Computed values

Q: What does PBEsol give for Si: silicon with 1 N and 2 Si added, structure ad9473?
A: The E − E_start is -0.50 eV.